DFT results

LAK on r²SCAN geometries run on InGaZnO4 with an amorphous structure, O atom (bonded to 3 In and 1 Zn; 4.00 Å from the defect) at an O vacancy holding one H (charge -1; as H on metal; the missing O was bonded to 1 In, 1 Ga and 1 Zn; nearest metals Ga at 1.4 Å, In at 1.7 Å, Zn at 2.2 Å, Zn at 3.3 Å and In at 3.5 Å) (remark: such values missed their lab check; a learned potential made the glass; metals trap two of the electrons, and in HSE06 such forms are almost never as stable as charge +1) finished: ¹⁷O quadrupolar coupling constant C_Q = 2.07 MHz
HSE06 run on monoclinic zirconia, oxygen vacancy paired with a substitutional nitrogen impurity at the oxygen site (V_O–N_O), charge 0, spin 1/2, on the O site with 4 Zr at a mean 2.21 Å and the O site with 3 Zr at a mean 2.09 Å, about C1 symmetry, nucleus: Zr with 6 O at 2.04 to 2.27 Å, with the most spin (remark: hardly checked against measurements for such a metal; the orbital term is left out, and may be large; the isotropic part lacks core polarization) finished: anisotropic component (A∥ − A_iso)/2 of the ⁹¹Zr hyperfine tensor = -14.4 MHz